First-principles data

r2SCAN run on ZrB2 (zirconium boride) in P6/mmm, No. 191, AlB2-type, uniaxial tension along [10-10], other stress components relaxed finished: minimum acoustic wave modulus ρv_min² (8.8% strain in tension) = 47.7 GPa